DFT results

Within scalar-relativistic r²SCAN, an isolated neutral Ru–Cd atom pair (lowest electronic state found, relative to the separated-atom limit) (remark: not checked against measurements) is found to have an interaction energy at a separation of 0.35 Å of 8357.1 eV, an interaction energy at a separation of 0.4 Å of 5727.0 eV, an interaction energy at a separation of 0.45 Å of 4094.8 eV, an interaction energy at a separation of 0.5 Å of 3029.6 eV, an interaction energy at a separation of 0.6 Å of 1733.1 eV and an interaction energy at a separation of 0.7 Å of 999.9 eV.

P21/c ZrO2 (in-plane lattice fixed to the polar phase's (111) plane at -1% biaxial strain, most stable orientation of this phase) was studied in LDA (remark: not checked against measurements; the monoclinic phase is strongly distorted), where its direction-averaged clamped-strain static permittivity equals 23.5, its static permittivity normal to the film at fixed strain, with its long axis at about 55° to the film's normal, its twofold axis at about 55° to the film's normal and the normal within its acute angle equals 22.2, its orientationally averaged ε_∞ equals 5.30, its smallest principal value of ε_r^S (static) equals 17.4, its intermediate principal value of the clamped static dielectric tensor equals 22.8 and its maximum principal static dielectric constant, strain-clamped equals 30.4.

Within harmonic transition-state theory on rev-vdW-DF2, the reaction MoOF* → MoF* + O* on Mo(111) (remark: this method missed its lab check on barriers) is found to have a decadic logarithm of the forward rate coefficient in s⁻¹ at 200 °C of 4.5, a decadic logarithm of the forward rate coefficient in s⁻¹ at 300 °C of 6.0, a decadic logarithm of the forward rate coefficient in s⁻¹ at 400 °C of 7.1 and a log₁₀(k_−1/s⁻¹), reverse step, per site with θ = 1 for each reacting adsorbate, T = 300 °C of 7.2.

Sb-doped SiGe (F-43m, 7.3×10²⁰ cm⁻³, 3.12% of Ge sites substituted) (ordered alloy, neutral dopants in a periodic supercell, undoped r2SCAN lattice parameters, without SOC) was studied in TASK on r²SCAN geometries (remark: not checked against measurements), where its VBM energy of the doped crystal relative to the pristine VBM, after alignment at the host cores equals -0.047 eV, its spectral weight retained by the valence band edge equals 100 %, its VBM weight on Sb equals 2.4 %, its CBM energy of the doped crystal relative to the pristine CBM, after alignment at the host cores equals -0.079 eV, its fraction of spectral weight preserved at the conduction band edge equals 98 % and its Sb contribution to the conduction band minimum equals 4.5 %.

a single Ni adatom on Ru(0001) was studied in transition-state theory on r²SCAN+rVV10 (remark: this method missed its lab check on barriers), where its single-path hopping rate in the most favourable direction at 25 °C equals 1.7e+08 s⁻¹, its single-path hopping rate in the most favourable direction at 100 °C equals 1.3e+09 s⁻¹, its single-path hopping rate in the most favourable direction at 250 °C equals 1.2e+10 s⁻¹ and its single-path hopping rate in the most favourable direction at 400 °C equals 4.4e+10 s⁻¹.

water-induced Si–H bond rupture in Si(GeH3)(OH)2–H, a cluster model for SiGe, in aqueous solution (3 additional explicit water molecules, pure water, associative mechanism) was studied in B3LYP-D4/C-PCM (remark: this method missed its lab check), where its G(top) − G(bottom) at 25 °C for the two points that set the ωB97M-V barrier equals 103.7 kJ mol⁻¹.

Within a collision-limit estimate on r²SCAN-D4//PBE0-D3(BJ), the gas-phase reaction GeF4(NH2Me) → GeF4 + MeNH2 (remark: not checked against measurements) is found to have a log₁₀ of the upper-bound high-pressure-limit rate coefficient in s⁻¹ at 200 °C of 7.6, a log₁₀ of the upper-bound high-pressure-limit rate coefficient in s⁻¹ at 300 °C of 9.3 and a log₁₀ of the upper-bound high-pressure-limit rate coefficient in s⁻¹ at 400 °C of 10.6.

Within ωB97M-V/SMD//B3LYP-D4 with 12 explicit outer waters, the dissociation step [Co(C2H4NO2)(H2O)4]⁺ = [Co(C2H4NO2)(OH)(H2O)3] + H⁺ (aqueous) (ligand, in any protonation state: glycinate) (remark: this method missed its lab check; the method's mean absolute error on like measurements is 1.6 log units) is found to have a dissociation constant (pKa, 25 °C) of 9.0 and a standard Gibbs energy of reaction (Δ_rG°) at 25 °C of 51.4 kJ mol⁻¹.

Within r²SCAN+rVV10, the reaction HfCpCl3 → HfCl3* + C5H5* (HfCpCl3 = trichloro(cyclopentadienyl)hafnium) at a full inhibitor layer of aniline (bound by aniline → C6H6N* + ½ H2; 5.4 per nm²) on bare Cu(111) (1.48 nm² cell) (remark: not checked against measurements; a surface atom is drawn up, over an unknown barrier; from a constrained structure, not a true saddle) is found to have a ΔE‡ relative to the separated reactants of 3.04 eV, an activation barrier relative to the adsorbed state of 3.51 eV and a transition-state destabilization by the inhibitor (positive if raised), inhibited minus uninhibited surface at their respective best sites of 3.19 eV.

Within harmonic transition-state theory on RPBE//rev-vdW-DF2, the reaction AlH3I* + Cu* → AlH2I* + CuH* on Al-terminated θ-CuAl2(001) is found to have a log₁₀(k_−1/s⁻¹), reverse step, per site with θ = 1 for each reacting adsorbate, T = 300 °C of 11.0.

Within ωB97M-V//r²SCAN+rVV10, Mo(NtBu)2(NMe2)2 adsorbed on amorphous SiO2 with 4.1 Si-CH3 per nm² (molecular adsorption, coverage 0.34 nm⁻²) (remark: not checked against measurements; one small patch, and a learned potential made the glass) is found to have an E_slab+ads − E_slab − E_ads,free of -0.95 eV.

An O atom (bonded to 3 In and 1 Ga; 3.28 Å from the defect) at an O vacancy holding one H (charge -1; as H on metal; the missing O was bonded to 2 In and 1 Ga; nearest metals In at 1.4 Å, In at 1.9 Å, Ga at 2.2 Å, In at 3.4 Å and In at 3.4 Å) in amorphous In-Ga oxide (In:Ga = 2:1) was studied in HSE06 on r²SCAN geometries (remark: such values missed their lab check; a learned potential made the glass; metals trap two of the electrons, and in HSE06 such forms are almost never as stable as charge +1), where its ¹⁷O quadrupole coupling C_Q (eQV_zz/h) equals 2.63 MHz.

A Zn atom (bonded to 4 O; 3.74 Å from the defect) at interstitial H (charge -1; as a hydroxyl; nearest metals Ga at 2.5 Å, Ga at 2.6 Å, Zn at 2.7 Å, Zn at 2.7 Å and Zn at 3.0 Å) in a-In–Ga–Zn–O with cation ratio In:Ga:Zn = 2:1:2 was studied in HSE06 on r²SCAN geometries (remark: such values missed their lab check; a learned potential made the glass; it may ionize in a larger cell; metals trap two of the electrons, and in HSE06 such forms are almost never as stable as charge +1; includes a lasting rearrangement of the glass), where its C_Q (e²qQ/h) of ⁶⁷Zn equals -17.9 MHz.

Within r²SCAN with a full core hole, the mean spectrum of 32 random O atoms in a-InGaO (In:Ga = 1:1) (defect-free, 1 eV broadening, energy axis calibrated against the measured ZnO peak) (remark: not checked against measurements; a learned potential made the glass) is found to have an O K-edge absorption cross section at the 1st of 2 peaks of 0.91 Mb and a σ_peak (O K-edge, 2nd of 2 peaks) of 0.78 Mb.

Within PBEsol, tantalum interstitial migration in o-HfO2 in Pca21 (path: the lowest for long-range travel along one line, charge +2) (remark: depends on the cell's size; a rival form or path lies close; the supercell may bias an open shell's anisotropy; not checked against measurements) is found to have a lowest principal value of the elastic dipole difference, saddle point minus orientation-averaged ground state (positive = expansive) of -5.8 eV, a ΔP_2 (ΔP_1 ≤ ΔP_2 ≤ ΔP_3), principal values of the saddle-point elastic dipole minus the orientation-averaged ground-state dipole, positive = expansive of 7.8 eV and a largest principal value of the saddle-point elastic dipole tensor relative to the orientationally averaged ground-state dipole tensor (positive for lattice expansion) of 11.0 eV.

a free-standing (101) film of 5 cation layers cut from tetragonal (P42/nmc) Hf0.5Zr0.5O2 (indexed on a 3.6 × 3.6 × 5.2 Å cell, Hf and Zr in alternate planes, with 1 × (O replaced by 2 Cl) on each face per 45 Å² cell) was studied in r²SCAN+rVV10 (remark: not checked against measurements), where its effective coordination number in cation layer 1 from the surface, averaged over both faces equals 6.0, its effective coordination number in cation layer 2 from the surface, averaged over both faces equals 6.8 and its effective coordination number in cation layer 3 from the surface, averaged over both faces equals 6.8.